At the RPBE//r²SCAN+rVV10 level, the reaction Br(g) → Br(surface) on initially bare Si(100), with buckled dimers (p(2×2)), after adsorbing 5.1 Br per nm² (1.18 nm² cell) (remark: r2SCAN+rVV10 missed its lab check on metals) shows a mean reaction energy (from zero up to this coverage) of -3.07 eV.
At the DFT-PBEsol level, Si substituting for Mo at the coincidence interface of tetragonal MoSi2(110) with Ta-terminated WC-type TaN(0001) (one antisite atom per 0.71 nm², matched at 4:9 surface cells, rotated by 0.1°, TaN strained by 2.8% and 2.5%) (remark: not checked against measurements; an idealized interface, with no sites tried inside the TaN) shows a segregation energy from a substitutional site in bulk MoSi2 (negative if bound) (most stable site) of -3.81 eV.
According to DFT-r2SCAN, wolfram (Im-3m, cubic) (in tension along [211], other stresses relaxed) has a transverse strain (along [01-1], at 1% tensile strain) of -0.3 %, a transverse strain (along [01-1], at 2.5% tensile strain) of -0.7 %, a transverse strain (along [01-1], at 5% tensile strain) of -1.5 %, a transverse strain (along [01-1], at 7.5% tensile strain) of -2.4 %, a transverse strain (along [01-1], at 10% tensile strain) of -3.4 % and a transverse strain (along [01-1], at 12.5% tensile strain) of -4.3 %.
According to PBEsol ΔSCF on r²SCAN+rVV10 geometries, an O atom (in C9H21HfO3; bonded to C and Hf; accepting an H bond from O; one of 3 alike) of the adsorbed product of the step O-H* + Hf(OiPr)4 → O-Hf(OiPr)3* + iPrOH on α-cristobalite SiO2(101) surface with 4.9 single silanol groups per nm² (coverage 0.61 per nm²) (remark: not checked against measurements; the product may have lower forms) has a core-level O 1s binding-energy shift (relative to O bonded to C and Hf in gaseous Hf(OiPr)4) of 0.27 eV.
At the harmonic transition-state theory on rev-vdW-DF2 level, the reaction RuO(Cp)* → Ru(Cp)* + O* on Ru(10-15) (remark: this method missed its lab check on barriers) shows a log10 of the forward rate constant in s⁻¹ (200 °C) of 11.6, a log10 of the forward rate constant in s⁻¹ (300 °C) of 11.8, a log10 of the forward rate constant in s⁻¹ (400 °C) of 11.9 and a log10 of the backward rate constant in s⁻¹ (300 °C, per site at unit coverages) of 5.2.
According to DFT-r2SCAN, an O atom (bonded to 1 In and 3 Zn; 3.44 Å from the defect) at interstitial H (charge -1; as H on metal; nearest metals Zn at 1.6 Å, Zn at 1.7 Å, Zn at 2.7 Å, Zn at 2.7 Å and Zn at 2.8 Å) in amorphous In-Zn oxide (In:Zn = 1:5) (remark: not checked against measurements; a learned potential made the glass; usually not the lowest form at this charge; without the cell's charged background, about 0.2 eV higher per unit of positive charge; with the core hole its sign may differ) has an initial-state O 1s binding-energy shift (relative to its element's mean in the defect-free film) of 0.34 eV and an initial-state O 1s binding-energy shift (relative to the same atom without the defect) of 0.44 eV.
At the HSE06 (relaxed in HSE06) level, an O vacancy in amorphous Ga-Zn oxide (Ga:Zn = 2:1) (remark: a learned potential made the glass; not checked against measurements) shows a standard deviation over sites of the lowest single-hop barrier (charge +2, the vacancy moves) of 0.53 eV.
According to r²SCAN on HSE06 geometries, a F atom occupying an O lattice site in ferroelectric orthorhombic hafnium(IV) oxide (charge 0, spin 1/2, on the O site with 3 Hf at a mean 2.10 Å, about C1 symmetry, nucleus: Hf with 7 O at 2.06 to 2.25 Å, 3.16 Å from the atom with the most spin) (remark: this charge is never the stable one; the electron may be partly the host's own) has a net spin on the atom (in its Voronoi cell) of 0.213 electrons.
At the scalar-relativistic r²SCAN level, the cesium–iridium neutral-atom pair in isolation (lowest electronic state found, spin-unrestricted) shows an expectation value of S² (0.9 Å apart) of 2.00, an expectation value of S² (1 Å apart) of 0.00, an expectation value of S² (1.1 Å apart) of 0.00, an expectation value of S² (1.2 Å apart) of 0.00, an expectation value of S² (1.3 Å apart) of 0.00 and an expectation value of S² (1.4 Å apart) of 0.00.
At the r²SCAN+rVV10 with HSE06 band edges level, a Zr atom occupying an In lattice site in AlIn3As4 (P-43m, cubic) (an ordered alloy) (remark: this method missed its lab check) shows a highest stable charge of 1 e and a lowest stable charge of 0.00 e.
At the DFT-r2SCAN level, an O atom (bonded to 4 In; 3.71 Å from the defect) at an O vacancy (charge 0; the missing O was bonded to 1 In and 2 Ga; nearest metals Ga at 1.5 Å, In at 1.7 Å, Ga at 2.9 Å, In at 3.0 Å and Zn at 3.2 Å) in amorphous In-Ga-Zn-O (In:Ga:Zn = 4:2:3) (remark: such values missed their lab check; a learned potential made the glass) shows a quadrupole coupling C_Q of ¹⁷O of -2.37 MHz and a field-gradient asymmetry η of 0.70.
According to r²SCAN on r²SCAN+rVV10 geometries, a surface Mo atom (bonded to 2 O and 10 Mo, and to O of the adsorbate; 1.1 Å below the adsorbate-free surface's top heavy atom; one of 2 alike) beside intact adsorbed MoO2Cl2 on Mo(110), with half a layer of O in threefold hollows (2×1) (coverage 0.89 per nm²) (remark: partly dissociated, with a bond stretched by over 18%) has a Bader charge of Mo (ground state) of 0.76 e, a Bader charge of Mo (with the core hole, counting its charge) of 0.30 e and a range of the initial-state Mo 3d5/2 shifts over the like atoms (highest less lowest) of 0.10 eV.